[PBEsol ΔSCF on r2SCAN+rVV10 geometries] hydroxylated (0001) surface of wurtzite ZnO with 5.6 bridging OH groups per nm², C atom (in CH4GaO; bonded to 3 H and Ga) of the adsorbed product of the step O-GaMe2* + H2O → O-GaMe(OH)* + CH4 (earlier: GaMe3 binds at O-H and loses Me as CH4), coverage 0.92 × 10¹⁴ cm⁻² (remark: not checked against measurements; the slab has an unscreened polarization field; the product may have lower forms): C 1s core-level shift relative to C bonded to 3 H and Ga in gas-phase GaMe3 = -2.05 eV
[r2SCAN ΔSCF on r2SCAN+rVV10 geometries] bare GaAs(110), C atom (bonded to 3 H and C; one of 3 alike) of intact adsorbed GaEt3, coverage 0.74 per nm² (remark: not checked against measurements; at best metastable, as a reacted form is lower): ΔEB(C 1s) relative to C bound to 3 H and C in the free Ga(C2H5)3 molecule = -1.20 eV, initial-state part of the C 1s shift (relative to C bonded to 3 H and C in gaseous GaEt3) = 0.63 eV, ΔEFS(C 1s) relative to C bonded to 3 H and C in gaseous GaEt3 = -1.83 eV
[HSE06 ΔSCF on r2SCAN+rVV10 geometries] amorphous SiO2 with 4.1 F per nm², C atom (bonded to 2 H and 2 C) of intact adsorbed (3-aminopropyl)triethoxysilane, coverage 0.69 per nm² (remark: not checked against measurements; one small patch, and a learned potential made the glass; the surface is metastable, as it has a lower form): core-level C 1s binding-energy shift (relative to C bonded to 2 H and 2 C in gaseous APTES) = 0.54 eV
[CCSD(T) with a fixed core hole on r2SCAN+rVV10 geometries] gaseous 1,3-cyclohexadiene (chd), C atom (bonded to 2 H and 2 C; one of 2 alike), isolated gas-phase molecule: ΔEB(C 1s) relative to C bound to 4 H in CH4(g) = -0.17 eV
[PBEsol ΔSCF on r2SCAN+rVV10 geometries] clean AlN(10-10) surface, C atom (in C5H2F5O2; bonded to 3 F and C) of reacted hexafluoroacetylacetone (enol) (split into C5H2F5O2 (on Al and N) and F (on Al)), coverage 1.08 × 10¹⁴ cm⁻² (remark: not checked against measurements; other products may be lower; less sure, as electrons probably drifted into a level that the hole pulls down): ΔBE(C 1s) vs. Hhfac(g) (C bonded to 3 F and C, heavy neighbors at 1.34, 1.34, 1.34, 1.52 Å) = -1.79 eV
[HSE06 ΔSCF on r2SCAN+rVV10 geometries] hydroxylated m-HfO2(-111) slab with 2.3 singly coordinated and 2.3 bridge-bonded OH groups per nm² of surface, C atom (in C8H18HfO2; bonded to 3 H and C; one of 6 alike) of the adsorbed product of the step O-H* + O-Hf(OtBu)3* → (O)2Hf(OtBu)2* + tBuOH (earlier: Hf(OtBu)4 binds at O-H and loses OtBu as tBuOH), coverage 0.76 × 10¹⁴ cm⁻² (remark: not checked against measurements; the product may have lower forms): core-level C 1s binding-energy shift (relative to C bonded to 3 H and C in gaseous Hf(OtBu)4) = -0.36 eV
[PBEsol ΔSCF on r2SCAN geometries] diamond (carbon), pair made of a Mg substitutional and a S substitutional, charge -2, atom: C with 2 C at 1.42 Å, 1 Mg at 1.81 Å and 1 S at 1.83 Å, 1.8 Å from the defect (remark: such values missed their lab check; one k-point can split like atoms by about 0.3 eV): C 1s XPS chemical shift relative to the defect-free host = -6.00 eV
[PBEsol ΔSCF on r2SCAN+rVV10 geometries] clean Cu(100), C atom (bonded to 2 C and N, and to Cu of the surface) of intact adsorbed aniline, coverage 0.99 × 10¹⁴ cm⁻² (remark: not checked against measurements): core-level C 1s binding-energy shift (relative to C bonded to N and 2 C in gaseous aniline, after adding the adsorbate-free surface's work function) = -0.87 eV
[HSE06 ΔSCF on r2SCAN+rVV10 geometries] H-terminated Si0.5Ge0.5(100)-(2×1) (one H per dimer atom), C atom (in C4H10AlO; bonded to 3 H and C; one of 2 alike) of the adsorbed product of the step Si-H* + AlMe2(OiPr) → Si-AlMe(OiPr)* + CH4, coverage 0.82 × 10¹⁴ cm⁻² (remark: not checked against measurements; one random arrangement of the alloy; the product may have lower forms): C 1s core-level shift with respect to C bound to 3 H and one C in gas-phase dimethylaluminum isopropoxide (DMAI) = -1.03 eV
[RPBE ΔSCF on r2SCAN+rVV10 geometries] clean Co(0001), C atom (bonded to H and 2 C, and to Co of the surface; one of 2 alike) of intact adsorbed Mo(C6H6)2, coverage 1.19 × 10¹⁴ cm⁻² (remark: not checked against measurements; partly dissociated, with a bond stretched by over 18%): core-level C 1s binding-energy shift (relative to C bonded to H, 2 C and Mo in gaseous Mo(C6H6)2, after adding the adsorbate-free surface's work function) = -1.30 eV
[RPBE ΔSCF on r2SCAN+rVV10 geometries] clean TiN(100) surface, C atom (in C6H14N; bonded to H, N and 2 C; one of 2 alike) of the adsorbed product of the step SiH3(NiPr2) → SiH3* + NiPr2*, coverage 0.86 × 10¹⁴ cm⁻² (remark: not checked against measurements; the product may have lower forms; the hole is probably overscreened in this small cell): core-level C 1s binding-energy shift (relative to C bonded to H, N and 2 C in gaseous SiH3(NiPr2), after adding the adsorbate-free surface's work function) = -2.36 eV
[HSE06 ΔSCF on r2SCAN+rVV10 geometries] clean m-ZrO2(-111), C atom (bonded to 2 F and C) of intact adsorbed hexafluorobutadiene, coverage 0.75 × 10¹⁴ cm⁻² (remark: not checked against measurements; at best metastable, as a reacted form is lower): C 1s core-level shift (CLS) from the line of C with bonds to 2 F and to C in gas-phase C4F6 = -1.47 eV
[r2SCAN ΔSCF on r2SCAN+rVV10 geometries] bare MgO(100), C atom (bonded to 3 H and C; one of 6 alike) of intact adsorbed W(NtBu)2(NMe2)2, coverage 0.57 per nm² (remark: not checked against measurements): core-level C 1s binding-energy shift (relative to C bonded to 3 H and C in gaseous W(NtBu)2(NMe2)2) = -0.63 eV, initial-state part of the C 1s shift (relative to C bonded to 3 H and C in gaseous W(NtBu)2(NMe2)2) = 0.27 eV, final-state (screening) part of the C 1s shift (relative to C bonded to 3 H and C in gaseous W(NtBu)2(NMe2)2) = -0.90 eV
[r2SCAN ΔSCF on r2SCAN+rVV10 geometries] hydroxylated anatase TiO2(001), with 4.7 terminal OH per nm², C atom (bonded to 3 H and C) of intact adsorbed BuNH2, coverage 0.78 per nm² (remark: not checked against measurements; the real surface's full reconstruction is left out; at best metastable, as a reacted form is lower): core-level C 1s binding-energy shift (relative to C bonded to 3 H and C in gaseous BuNH2) = -0.32 eV, initial-state part of the C 1s shift (relative to C bonded to 3 H and C in gaseous BuNH2) = 0.60 eV, final-state (screening) part of the C 1s shift (relative to C bonded to 3 H and C in gaseous BuNH2) = -0.92 eV
[HSE06 ΔSCF on r2SCAN+rVV10 geometries] β-Si3N4 (0001) with surface densities of 6.0 nm⁻² for NH2 and 6.0 nm⁻² for NH, C atom (in a molecule with no bond to the surface; bonded to 3 H and O; one of 3 alike) of intact adsorbed SiPh(OMe)3, coverage 0.67 × 10¹⁴ cm⁻² (remark: not checked against measurements): ΔEB(C 1s) relative to C bonded to 3 H and O in the free SiPh(OMe)3 molecule = -0.85 eV
[HSE06 ΔSCF on r2SCAN+rVV10 geometries] clean β-Ga2O3(010) slab, C atom (in C6H16NSi; bonded to 3 H and C; one of 4 alike) of reacted SiH3(NiPr2) (split into C6H16NSi (on Ga and O) and H (on Ga)), coverage 0.73 × 10¹⁴ cm⁻² (remark: not checked against measurements; the surface is metastable, as it has a lower form; other products may be lower): C 1s core-level shift (CLS) from the line of C with bonds to 3 H and to C in gas-phase SiH3(NiPr2) = 0.49 eV